Computed values

According to DFT-HSE06, Ge_{Si}-Te_{Si} in c-silicon (charge +1, spin 1/2, about C3v symmetry, nucleus: Te with 3 Si at 2.63 to 2.64 Å and 1 Ge at 2.73 Å, part of the defect, 2.73 Å from the atom with the most spin) (remark: probably depends on the cell's size; sensitive to the k-mesh; the isotropic part lacks core polarization; in a test radical the isotropic part was over 25% off the all-electron value) has a smallest-magnitude principal value of the ¹²⁵Te hyperfine tensor of -3520 MHz, a tellurium-125 hyperfine principal value, middle by magnitude of -3529 MHz and a ¹²⁵Te hyperfine tensor eigenvalue largest in magnitude of -3529 MHz.

At the DD-r2SCAN level, Rh on Ga's site in CuAu-I ordered InGaAs2 [P-4m2] (net spin 1 μB at charge +1 and 2 μB at charge 0) (remark: the spin is unsure; such values missed their lab check) shows an emission linewidth at 0 K for electron capture by the +1 charge state of 0.10 eV and a PL band width W(0 K) for hole capture by the 0 state of 0.09 eV.

According to DFT-HSE06, C_{Al}-Ge_{Al} in α-alumina (charge +1, spin 1/2, about C3 symmetry, nucleus: Al with 6 O at 1.84 to 1.97 Å, 2.84 Å from the atom with the most spin, mean of 3 alike) has a ²⁷Al quadrupolar coupling constant of 5.64 MHz, an electric field gradient asymmetry parameter of 0.43 and a local spin population from Voronoi analysis of 0.001 electrons.

According to r2SCAN+rVV10//rev-vdW-DF2, the reaction Ir(EtCp)(chd)* + O* → Ir(cyclo[C(CHCH3)CHCHCHCH])(chd)* + OH* on Ir(111) precovered with 5.0 O per nm² (1.61 nm² cell, chd: 1,3-cyclohexadiene) (remark: the same calculation in rev-vdW-DF2 missed its lab check on clean surfaces' barriers; an adsorbed state may be short-lived) has a ΔE‡ from the separately adsorbed reactants of 1.28 eV.

According to HSE06 on r2SCAN geometries, an O atom (bonded to 3 Ga; 3.34 Å from the defect) at an O vacancy (charge +2; the missing O was bonded to 3 Ga; nearest metals Ga at 1.9 Å, Ga at 2.2 Å, Ga at 2.6 Å, In at 2.8 Å and Ga at 3.1 Å) in amorphous In-Ga oxide (In:Ga = 1:2) (remark: such values missed their lab check; a learned potential made the glass; includes a lasting rearrangement of the glass) has an electric quadrupole coupling constant C_Q of the O-17 nucleus of 5.45 MHz.

According to BEEF-vdW on rescaled rev-vdW-DF2 geometries, a single sulfur atom substituted into the molybdenum lattice 5.2 Å beneath the (111) face (remark: the same calculation in rev-vdW-DF2 missed its lab check on pure metals) has a reaction energy for substituting S for Mo, consuming H2S(g) and releasing H2(g) and Mo(s) of 1.64 eV.

At the HSE06 on r2SCAN geometries level, an O atom (bonded to 1 In, 1 Ga and 1 Zn; 3.73 Å from the defect) at interstitial H (charge -1; as H on metal; nearest metals In at 1.8 Å, In at 2.2 Å, Zn at 2.4 Å, Ga at 3.1 Å and Ga at 3.3 Å) in amorphous form of InGaZnO4 (remark: such values missed their lab check; a learned potential made the glass; usually not the lowest form at this charge; includes a lasting rearrangement of the glass) shows an electric quadrupole coupling constant C_Q of the O-17 nucleus of -3.32 MHz.

According to HISS, a V_{O} center in wurtzite beryllium oxide (total magnetic moment 0 μB for q = 0 and 1 μB for q = -1) (remark: one charge is never the lowest (negative U); such values missed their lab check) has an E_rel (q = 0, from the q = -1 geometry) of 1.75 eV, a Huang–Rhys factor S for relaxation in charge state 0 from the geometry of charge state -1 of 20, an effective phonon energy ħΩ in charge state 0, along the 0/-1 configuration coordinate of 80 meV, an E_rel (q = -1, from the q = 0 geometry) of 1.53 eV, a Huang–Rhys factor S for relaxation in charge state -1 from the geometry of charge state 0 of 18 and an effective phonon energy ħΩ in charge state -1, along the 0/-1 configuration coordinate of 77 meV.

According to optB88-vdW//rev-vdW-DF2, the elementary step H2* → 2H* on Rh(211) with a Cl precoverage of 5.6 × 10¹⁴ atoms/cm² (cell cross-section 1.07 nm^2) (remark: not checked against measurements) has a ΔE_rxn (species adsorbed separately) of -0.45 eV.

According to DFT-HSE06, an Os_{Zn} center in wurtzite zinc oxide [No. 186] (charge +3, spin 1/2, about Cs symmetry, nucleus: Zn with 4 O at 1.95 to 2.08 Å, 3.43 Å from the atom with the most spin) (remark: the isotropic part lacks core polarization) has a ⁶⁷Zn Fermi contact parameter a of 6.48 MHz and an axial hyperfine parameter b(⁶⁷Zn) (where A∥ = a + 2b) of 0.80 MHz.

According to RPBE on rescaled r2SCAN geometries, interstitial H in Ta4N5 [I4/m] (under 1 bar of H2, if no compound forms) (remark: not checked against measurements) has a common logarithm of the equilibrium H-to-host atom ratio in solid solution at 100 °C of -23.6, a common logarithm of the equilibrium H-to-host atom ratio in solid solution at 400 °C of -14.8 and a common logarithm of the equilibrium H-to-host atom ratio in solid solution at 800 °C of -10.7.

According to DD-r2SCAN, a Ti_{i} center in ZB gallium arsenide (total magnetic moment 2 μB for q = +2 and 3 μB for q = +1) (remark: such barriers missed their lab check, and real ones can be far lower) has an Eb,n (classical, CC diagram, q = +2 before capture) of 1.30 eV, a Marcus barrier for conduction-band electron capture by the +2 charge state of 1.15 eV and a non-radiative hole-capture barrier by Marcus theory, starting from charge state +1 of 0.34 eV.

At the r2SCAN molecular dynamics level, the Al primary knock-on atom (PKA) in aluminum fluoride (176-atom α-AlF3 supercell at 0 K, 6-fold F-coordinated recoil atom, v ∥ [0.3 0.7 -1 0.59], 9° to the nearest bond, b = 0.3 Å for the F atom 1.8 Å ahead, one trajectory, T_recoil = 67.5 eV) shows an excess potential energy over the defect-free crystal at t = 3.59 fs of 18.23 eV, an excess potential energy over the defect-free crystal at t = 5.23 fs of 28.66 eV, an excess potential energy over the defect-free crystal at t = 7.05 fs of 14.89 eV, an excess potential energy over the defect-free crystal at t = 10.76 fs of 22.55 eV, an excess potential energy over the defect-free crystal at t = 15.86 fs of 24.74 eV and an excess potential energy over the defect-free crystal at t = 24.25 fs of 27.87 eV.

At the DFT-HSE06 level, a Fe_{i} center in Ga3AlP4 [No. 215] (alloy with ordered site occupancies) (remark: a lower state may be missing; this method missed its lab check on levels) shows an emission linewidth at 300 K for electron capture by the +2 charge state of 0.22 eV.

At the PBEsol on HSE06 geometries level, Be_{Ga}-In_{Ga} in beta-gallium oxide (charge 0, spin 1/2, on the Ga site with 4 O at a mean 1.84 Å and the Ga site with 6 O at a mean 2.00 Å, about C1 symmetry, nucleus: Ga with 6 O at 1.91 to 2.10 Å, 2.1 Å from the atom with the most spin) shows a ⁶⁹Ga quadrupole coupling constant of 14.1 MHz and a local spin population from Voronoi analysis of -0.005 electrons.

At the ωB97X-D3(BJ) level, the protonolysis reaction Hf(NH2)2F2(g) + NH3(g) → Hf(NH2)3F(g) + HF(g) shows a new Hf–N bond length in the first product of 2.04 angstrom, a Hf-N Mayer BO (bond formed, product 1) of 1.09, a Hf Hirshfeld charge (first product) of 0.84 e, a distance between the newly bonded H and F atoms in the second product of 0.93 angstrom and a Mayer bond order of the new H-F bond in the second product of 0.97.

According to transition-state theory on HSE06-D3(BJ)//r2SCAN+rVV10, the etch step (*O)3Si(OH) + HF(g) + H2O(g) → (*O)2SiF(OH) + *OH + H2O(g) (HF breaking the Si-O back bond, with H2O as the proton's relay) on α-quartz SiO2(10-10) with 7.6 vicinal silanols per nm² (1.31 nm² cell) (remark: r2SCAN+rVV10 missed its lab check on barriers; a higher saddle may lie on the way) has a log10 of the forward rate constant (s⁻¹) at 25 °C, starting from the adsorbed reactant of -23.9, a log10 of the forward rate constant (s⁻¹) at 250 °C, starting from the adsorbed reactant of -8.4 and a log10 of the forward rate constant (s⁻¹) at 600 °C, starting from the adsorbed reactant of -0.2.

At the HSE06 on r2SCAN+rVV10 geometries level, a GaS/CuBiP2S6 heterostructure (monolayer on polar monolayer) (√3×√3 supercell stacked on 1×1 with a 30° rotation, lattice mismatch taken up by the polar layer, whose dipole points away from the GaS on its side without Cu) (remark: not checked against measurements) shows a valence band maximum relative to the vacuum above (at 0.35 of the way from Γ to K in the supercell's folded zone) of -6.620 eV, a VBM weight on layer 1 from the bottom of 55 %, a VBM weight on layer 2 from the bottom of 45 %, a conduction band minimum relative to the vacuum above (at K in the supercell's folded zone) of -3.818 eV, a layer 1 character of the conduction-band minimum (bottom layer = 1) of 97 % and a layer 2 character of the conduction-band minimum (bottom layer = 1) of 3 %.

At the ωB97M-V/SMD//B3LYP-D4 level, zirconium–oxygen bond rupture by the combined action of HF and H3O⁺ in water for the Zr(OSiH3)2(OH)–OSiH3 cluster representing zirconium silicate (3 further explicit waters, etchant at 1 mol/L, its parts already together, a second alternative to the lowest path found, a path on which the metal first binds the new group) (remark: this method missed its lab check; the vibrations don't confirm a saddle; the metal has fewer neighbors than in many solids, so may react far more easily than its film; the metal may hold too few waters; ωB97M-V's barriers on metals are below measured ones; forms with a further bridge, which can be much lower, were left out) shows a ΔG‡ at 25 °C (maximum rise in G from the reactants or any prior minimum) of 47.0 kJ mol⁻¹.

At the DFT-PBEsol level, the band of the antisymmetric N-C stretch of CH3 bonded to N (mixed with the rock of CH3 bonded to N; the lower in wavenumber of 2 such; one mode per cell) at the reacting site after the step SiMe3* → SiMe2* + Me* (earlier: SiMe3(NMe2) dissociates at its bond to NMe2) on bare Al(111) (1.1 nm² cell) (remark: the product may have lower forms) shows an average length of the stretching bonds of 1.470 angstrom.

At the DD-PBE0 on HSE06 geometries level, As_{N}-Fe_{Ga} in wurtzite gallium nitride [No. 186] (charge -1, spin 2, about C1 symmetry, nucleus: Fe with 3 N at 1.98 to 2.08 Å and 1 As at 2.31 Å, part of the defect and with the most spin) (remark: transition-metal guests' couplings missed their lab check; the orbital term is left out, and may be large) shows an A_iso(⁵⁷Fe) of -11.0 MHz and a ⁵⁷Fe dipolar hyperfine parameter A_dip (A∥ = A_iso + 2A_dip) of 5.46 MHz.

According to r2SCAN ΔSCF on r2SCAN+rVV10 geometries, a surface Ni atom (bonded to 9 Ni, and to Cl of the adsorbate; level with the adsorbate-free surface's top heavy atom; one of 3 alike) beside the adsorbed product of the step MoO2Cl2 → MoO2Cl* + Cl* on adsorbate-free Ni (111) facet (adsorbed at an areal density of 1.20/nm²) (remark: its lab check passed, but had no case like this; the product may have lower forms; about the mean of a spin-split line) has a Ni 2p3/2 core-level shift with respect to the substrate line of -0.23 eV, a ΔBE_initial(Ni 2p3/2) vs. substrate peak of -0.28 eV and a final-state contribution to the Ni 2p3/2 core-level shift relative to the substrate peak of 0.05 eV.

According to DFT-HSE06, Al on Zr's site next to La on Hf's site in HfZrO4 [Pc] (polar orthorhombic phase, Hf and Zr in alternate (001) planes, charge -1, spin 1/2, about C1 symmetry, nucleus: La with 8 O at 2.32 to 2.77 Å, part of the defect, 2.49 Å from the atom with the most spin) (remark: this charge is never the stable one) has a local spin population from Voronoi analysis of 0.012 electrons, a s-orbital spin population in the atom's PAW sphere of 0.001 electrons, a p-orbital spin population in the atom's PAW sphere of 0.007 electrons, an integrated d spin density inside the atomic PAW sphere of 0.002 electrons and a f-orbital spin population in the atom's PAW sphere of 0.002 electrons.

At the RPBE on rescaled r2SCAN geometries level, a freestanding 0.71 nm (001) film of Ru2Al3 [No. 139] (5 atomic layers, Al termination top and bottom, bulk-truncated d12(Al–Ru) = 1.26 Å) shows a density of states at the Fermi level of 0.192 states/(eV atom).

According to HSE06 on r2SCAN geometries, an O atom (bonded to 3 In and 1 Ga at 1.85 to 2.32 Å) in amorphous In-Ga oxide (In:Ga = 2:1) (defect-free, quenched sample 5) (remark: such values missed their lab check; a learned potential made the glass) has an electric quadrupole coupling constant C_Q of the O-17 nucleus of -3.27 MHz.

At the RPBE//rev-vdW-DF2 level, the surface reaction TaI5(a) → TaI4(a) + I(a) on the Al termination of Al3Ta(110) in the presence of 17.2 preadsorbed Al atoms per nm² (cell cross-section 1.4 nm^2) shows a saddle-point energy with respect to the gaseous reactant of -0.33 eV and an ETS(covered) − ETS(clean), both relative to the gas phase of 0.50 eV.

At the DFT-HSE06 level, interstitial O near the interface of amorphous HfO2 on amorphous InGaZn4O7 (1.6 Å into the amorphous HfO2 from interface 2, bonded to 1 O at charge +2, bonded to 1 Hf + 1 In + 2 Zn at charge -2) (remark: one site in one model; the glass itself may hold the carrier; its depth differs with its charge; this method missed its lab check) shows a +2/+1 CTL referenced to the VBM of amorphous InGaZn4O7 of 0.95 eV, a separation between the amorphous InGaZn4O7 conduction-band edge and the +2/+1 trap level, EC − Et of 1.53 eV, a +2/+1 CTL referenced to the VBM of amorphous HfO2 of 0.92 eV and a separation between the amorphous HfO2 conduction-band edge and the +2/+1 trap level, EC − Et of 4.64 eV.

According to r2SCAN+rVV10, a short-circuited TiN(111)/Hf0.5Zr0.5O2(001)/TiN(111) capacitor with a polar Pca2_1 film and N-terminated electrodes (8 cation planes thick, ordered alloy, rock-salt TiN strained to fit the film, abrupt single-domain model, polarization counted from cubic fluorite, with 1/2 O added and 1/2 H added for each outermost cation at its top interface, polarized away from the top interface, at the interface that the polarization points toward) (remark: not checked against measurements; an electrode reconstructed; the film reconstructed here) has a number of contacts from film Hf to electrode Ti, normalized by interface area of 11.4 per nm², a length of the shortest contact between hafnium in the film and titanium in the electrode of 3.26 angstrom and a mean separation of film Hf and electrode Ti atoms in contact across the interface of 3.56 angstrom.

At the PBEsol on rescaled r2SCAN geometries level, cleavage on the (311) plane of CeO2 [Fm-3m] (fluorite-type structure, cut between atomic planes 0.82 Å apart, with O outermost on both sides) (remark: not checked against measurements; the clean faces are a reconstruction, which may need heat to form) shows a Griffith work of fracture after relaxation in a 1×1 in-plane cell (both fracture surfaces together) of 2.64 J/m^2.

According to DFT-PBEsol, interstitial carbon at the Σ = 9 (221)[1-10] symmetrical tilt grain boundary in RuAl with the CsCl structure (1 solute atom per 0.80 nm²) (remark: not checked against measurements; the fracture surfaces are metastable) has an effect of solute on work of separation, per solute atom, Rice-Wang (positive = cohesion-enhancing, negative = embrittling), ground-state solute site on either fracture surface of -0.55 eV.

At the r2SCAN+rVV10 level, the removal of one surface atom as WO2F2(g) on initially bare monoclinic WO3(001), after adsorbing 1.8 HF per nm² (1.08 nm² cell) (remark: not checked against measurements; an upper bound) shows a ΔE_removal at the most favorable site found, with any ligands drawn from the surface of 4.78 eV.

According to binary-encounter-Bethe (BEB) theory on G0W0 levels//ωB97X-D3(BJ), gaseous TiCl(NH2) (name: amidochlorotitanium) (remark: not checked against measurements) has an electron collisional ionisation rate coefficient in a Maxwellian plasma with kT_e = 2 eV of 5.6e-16 m³/s, an electron collisional ionisation rate coefficient in a Maxwellian plasma with kT_e = 3 eV of 3.7e-15 m³/s, an electron collisional ionisation rate coefficient in a Maxwellian plasma with kT_e = 5 eV of 2e-14 m³/s and an electron collisional ionisation rate coefficient in a Maxwellian plasma with kT_e = 10 eV of 8.8e-14 m³/s.